compound	symmetry	theory	interband part of Im ε(ω) at a photon energy of 0.5 eV	interband part of Im ε(ω) at a photon energy of 0.75 eV	interband part of Im ε(ω) at a photon energy of 1 eV	interband part of Im ε(ω) at a photon energy of 1.25 eV	interband part of Im ε(ω) at a photon energy of 1.5 eV	interband part of Im ε(ω) at a photon energy of 2 eV
tetragonal HfTi4N4	#87	r2SCAN meta-GGA	63	44	33	33	33	25
Nb2VW2Mo4	C2/m	r2SCAN meta-GGA	61	41	34	36	32	26